Calculated properties

Calculations on triclinic C<sub>26</sub>H<sub>34</sub>Cl<sub>4</sub>NOPPd [P1] with r2SCAN+rVV10 yield a formation enthalpy of -0.15 eV per atom.

With r²SCAN, we obtain for Ca2Nb2O7 [C2/m] a Bader volume averaged over Ca sites of 12.3 Å³, a Bader volume averaged over Nb sites of 10.8 Å³ and a Bader volume averaged over O sites of 18.5 Å³.